Computed values

Formula, System, Functional, Remark, Result
"W(NtBu)2(NMe2)2 adsorbed on hydroxylated rutile SnO2(110), with 4.7 terminal OH and 4.7 bridging OH per nm²", "coverage 0.58 per nm², intact", r2SCAN+rVV10, "the gap nearly closes, so it's sensitive to the cell and method; at best metastable, as a reacted form is lower in r2SCAN+rVV10", shortest nonbonded distance from adsorbate H to surface H 2.05 Å; largest change in W-N bond length on adsorption 0.012 Å
"Pt(MeCp)Me3 adsorbed on Si(111), with one CH3 on each top Si atom", "coverage 0.87 per nm², intact", r2SCAN+rVV10, -, shortest nonbonded distance from adsorbate H to surface H 2.31 Å; largest change in C-C bond length on adsorption 0.011 Å
"B₂H₆ adsorbed on Ge(100)-(2×1) with one OH and one H per dimer, all OH on the same side of the row", "coverage 0.78 per nm², intact", r2SCAN+rVV10, -, shortest nonbonded distance from adsorbate H to surface H 1.83 Å; largest change in B-H bond length on adsorption 0.008 Å